DFT results

At the HSE06 + transition-state theory with r²SCAN prefactors level, H_i in amorphous InGaZnO4 with a low mass density of 5.53 g/cm³ (simulation cell of 168 atoms, sample ID 5) (remark: a learned potential made the glass; the activation energy is too high, to judge by measurements) shows a log10 of the effective defect diffusivity in cm²/s at 100 °C, Fermi level at the conduction band minimum, including trapping at charge -1 of -21.4, a log10 of the effective defect diffusivity in cm²/s at 200 °C, Fermi level at the conduction band minimum, including trapping at charge -1 of -17.2, a log10 of the effective defect diffusivity in cm²/s at 300 °C, Fermi level at the conduction band minimum, including trapping at charge -1 of -14.5 and a log10 of the effective defect diffusivity in cm²/s at 400 °C, Fermi level at the conduction band minimum, including trapping at charge -1 of -12.6.